rhombohedral NiAl$_6$ (space group R$\bar{3}$m), (11$\bar{2}$0)-oriented surface, d$_{slab}$ = 5.6 Å | r2SCAN meta-GGA | density of states within about 0.2 eV of the Fermi energy: 0.393 states/eV per atom